Crystal  System  Functional  Remark  Result
first transition state in the aqueous cleavage of the Si-O bond of SiH(OSiH3)2-OSiH3 (a cluster model of hydrogen silsesquioxane) by F⁻  3 further explicit waters, etchant at 1 mol/L, associative path; at this point: Si-F forms  ωB97M-V/SMD//B3LYP-D4  -  WBI(Si–O_leaving) 0.64; IAO partial charge of the central Si 1.65 e; partial charge on the leaving oxygen from intrinsic atomic orbital analysis -1.03 e; Wiberg bond index (WBI) for the incipient Si–F bond 0.20
fcc Rh Σ9 (221)[1-10] symmetrical tilt grain boundary with Al impurity  substitutional at a Rh site 0.6 Å from the GB plane, one solute per 0.87 nm²  r2SCAN  this method missed its lab check  E_seg vs. substitutional solute in bulk Rh (E_seg < 0: segregation favored) 0.02 eV
yttrium-doped wurtzite Al0.75Sc0.25N (16.7% of cation sites)  (0001) thin film under -1% biaxial strain, one quasirandom Al28Sc12Y8N48 supercell, monodomain state  r2SCAN+rVV10  -  clamped-ion contribution to the piezoelectric constant e33 -0.57 C/m²; internal-strain contribution to the piezoelectric constant e33 2.84 C/m²; frozen-ion elastic constant C33 348 GPa
amorphous indium gallium zinc oxide with an atomic ratio of In:Ga:Zn = 10:1:1  O atom (bonded to 3 In and 1 Ga; to 2 In and 1 Ga without the defect; 1.96 Å from the defect) at interstitial H (charge -1; as a hydroxyl; nearest metals In at 2.4 Å, In at 2.5 Å, In at 2.5 Å, In at 2.6 Å and In at 3.1 Å)  r2SCAN  not checked against measurements; a learned potential made the glass; it may ionize in a larger cell; metals trap two of the electrons, and in HSE06 such forms are almost never as stable as charge +1; includes a lasting rearrangement of the glass; without the cell's charged background, about 0.2 eV higher per unit of positive charge; with the core hole its sign may differ  O 1s XPS binding energy shift (initial-state approximation) referenced to the mean of all O sites in the defect-free film 0.29 eV; initial-state ΔBE(O 1s) vs. the same atom without the defect 0.46 eV